We ran LDA (VWN) on Fe5SiAs in P4/mmm, No. 123 ((001) biaxial strain, ε = -3%) and found that its near-Fermi-level density of states (DOS, window half-width ≈ 0.2 eV) is 1.218 states/eV per atom, its DOS spin polarization near EF is -61.11 % and its max. atomic spin moment ms is 1.948 Bohr magnetons.